Computed values

A disordered solid solution of Ba$_{2}$V$_{0.5}$As$_{1.5}$O$_{7}$ in P-1 was studied in r2SCAN, where its mean nearest-neighbor V–O bond distance equals 1.72 Å and its mean nearest-neighbor As–O bond distance equals 1.70 Å.

A disordered solid solution of Mo$_{0.943}$W$_{0.057}$Se$_{2}$ in R3m was studied in r2SCAN+rVV10, where its mean nearest-neighbor Mo–Se bond distance equals 2.53 Å and its mean nearest-neighbor W–Se bond distance equals 2.53 Å.

Within r2SCAN+rVV10, a disordered solid solution of In$_{0.233}$Ca$_{0.767}$Te in Fm-3m is found to have a mean nearest-neighbor In–Te bond distance of 3.16 Å and a mean nearest-neighbor Ca–Te bond distance of 3.17 Å.

A random alloy of CuIn0.5Rh0.5O2 in R-3m was studied in r2SCAN, where its mean nearest-neighbor In–O bond distance equals 2.17 Å and its mean nearest-neighbor Rh–O bond distance equals 2.06 Å.

Within r2SCAN+rVV10, a disordered solid solution of (Bi$_{0.25}$Sb$_{0.75}$)$_{2}$S$_{3}$ in Pnma is found to have a mean nearest-neighbor Bi–S bond distance of 2.75 Å and a mean nearest-neighbor Sb–S bond distance of 2.65 Å.

Within r2SCAN, a disordered solid solution of Gd$_{0.75}$Y$_{0.25}$NbO$_{4}$ in C2/c is found to have a mean nearest-neighbor Gd–O bond distance of 2.39 Å and a mean nearest-neighbor Y–O bond distance of 2.37 Å.

A disordered solid solution of Ca$_{4}$Ir$_{0.5}$Pt$_{0.5}$O$_{6}$ in R-3c was studied in r2SCAN, where its mean nearest-neighbor Ir–O bond distance equals 2.03 Å and its mean nearest-neighbor Pt–O bond distance equals 2.03 Å.

A random alloy of Ta0.5Ti1.5AlC in P63/mmc was studied in r2SCAN, where its mean nearest-neighbor Ta–C bond distance equals 2.14 Å and its mean nearest-neighbor Ti–C bond distance equals 2.12 Å.

A disordered solid solution of (Ta$_{0.625}$Nb$_{0.375}$)$_{2}$O$_{5}$ in C2/c was studied in r2SCAN, where its mean nearest-neighbor Ta–O bond distance equals 2.00 Å and its mean nearest-neighbor Nb–O bond distance equals 2.01 Å.

A disordered solid solution of Cu$_{0.875}$Ag$_{0.125}$AlSe$_{2}$ in I-42d was studied in r2SCAN, where its mean nearest-neighbor Cu–Se bond distance equals 2.43 Å and its mean nearest-neighbor Ag–Se bond distance equals 2.60 Å.

Within r2SCAN, a disordered solid solution of Hf$_{0.938}$Cr$_{0.062}$O$_{2}$ in P2$_{1}$/c is found to have a mean nearest-neighbor Hf–O bond distance of 2.14 Å and a mean nearest-neighbor Cr–O bond distance of 2.05 Å.

A disordered solid solution of Sc$_{0.5}$Zr$_{0.5}$Au$_{3}$ in Pmmn was studied in r2SCAN, where its mean nearest-neighbor Sc–Au bond distance equals 2.94 Å and its mean nearest-neighbor Zr–Au bond distance equals 2.95 Å.

A disordered solid solution of Ta$_{0.5}$Cr$_{0.5}$ in Im-3m was studied in r2SCAN, where its average Ta–Ta nearest-neighbor distance equals 2.78 Å, its mean nearest-neighbor Ta–Cr bond distance equals 2.71 Å and its average Cr–Cr nearest-neighbor distance equals 2.68 Å.

Within r2SCAN, a disordered solid solution of (Ag$_{0.625}$Cu$_{0.375}$)$_{2}$CdSiS$_{4}$ in Pmn2$_{1}$ is found to have a mean nearest-neighbor Ag–S bond distance of 2.53 Å and a mean nearest-neighbor Cu–S bond distance of 2.33 Å.

Within r2SCAN, a random alloy of Gd1.75Y0.25Ti2O7 in Fd-3m is found to have a mean nearest-neighbor Gd–O bond distance of 2.43 Å and a mean nearest-neighbor Y–O bond distance of 2.41 Å.

A disordered solid solution of Ti(S$_{0.743}$Se$_{0.257}$)$_{2}$ in P-3m1 was studied in r2SCAN+rVV10, where its mean nearest-neighbor Ti–S bond distance equals 2.42 Å and its mean nearest-neighbor Ti–Se bond distance equals 2.55 Å.

Within r2SCAN, a random alloy of Y0.476Hf0.524NiAl in P-62m is found to have a mean nearest-neighbor Y–Ni bond distance of 2.84 Å, a mean nearest-neighbor Y–Al bond distance of 3.08 Å, a mean nearest-neighbor Hf–Ni bond distance of 2.73 Å and a mean nearest-neighbor Hf–Al bond distance of 3.01 Å.

Within r2SCAN+rVV10, a disordered solid solution of (Bi$_{0.875}$V$_{0.125}$)$_{2}$Te$_{3}$ in R-3m is found to have a mean nearest-neighbor Bi–Te bond distance of 3.15 Å and a mean nearest-neighbor V–Te bond distance of 2.85 Å.

A disordered solid solution of IrAl$_{0.75}$Mg$_{2.25}$ in P6$_{3}$/mmc was studied in r2SCAN, where its mean nearest-neighbor Ir–Al bond distance equals 2.72 Å, its mean nearest-neighbor Ir–Mg bond distance equals 2.83 Å, its average Al–Al nearest-neighbor distance equals 2.85 Å, its mean nearest-neighbor Al–Mg bond distance equals 2.90 Å and its average Mg–Mg nearest-neighbor distance equals 2.95 Å.

Within r2SCAN, a disordered solid solution of LuAg$_{2}$Au$_{2}$ in I4/m is found to have a mean nearest-neighbor Lu–Ag bond distance of 3.01 Å, a mean nearest-neighbor Lu–Au bond distance of 2.95 Å, an average Ag–Ag nearest-neighbor distance of 2.95 Å, a mean nearest-neighbor Ag–Au bond distance of 2.96 Å and an average Au–Au nearest-neighbor distance of 3.01 Å.

A disordered solid solution of CuIn$_{0.25}$Al$_{0.75}$Te$_{2}$ in I-42d was studied in r2SCAN+rVV10, where its mean nearest-neighbor In–Te bond distance equals 2.79 Å and its mean nearest-neighbor Al–Te bond distance equals 2.64 Å.

A disordered solid solution of Cu$_{2}$ZnSi$_{0.25}$Sn$_{0.75}$S$_{4}$ in Pmn2$_{1}$ was studied in r2SCAN, where its mean nearest-neighbor Si–S bond distance equals 2.17 Å and its mean nearest-neighbor Sn–S bond distance equals 2.43 Å.

Within r2SCAN+U, a random alloy of YTi0.5V0.5O3 in Pnma is found to have a mean nearest-neighbor Ti–O bond distance of 2.00 Å and a mean nearest-neighbor V–O bond distance of 2.08 Å.

Within r2SCAN+rVV10, a disordered solid solution of W(Te$_{0.8835}$Se$_{0.1165}$)$_{2}$ in P6$_{3}$/mmc is found to have a mean nearest-neighbor W–Te bond distance of 2.72 Å and a mean nearest-neighbor W–Se bond distance of 2.54 Å.